Computed values

Formula, Symmetry, Functional, Remark, Excess enthalpy over a mechanical mixture of P-43m Y4P2Se3 and P-43m Y4P2S3 [meV per atom]
Y4P2SeS2, P-42m, r²SCAN, doubtful: it includes the strain energy of another functional's geometry, -1.027